DFT results

compound & symmetry & system & theory & electronic DOS in a window of about ±0.2 eV centered on the Fermi energy [states/eV per atom] & ΔE vs. the undeformed cell [meV per atom] & average in-plane normal stress (+ tensile, − compressive) [GPa] \\
\hline
Sn2CuAg2Ni3 & Pm & +1.5% biaxial strain parallel to (010), zero out-of-plane strain & PBEsol & 0.498 & 5.672 & 4.134 \\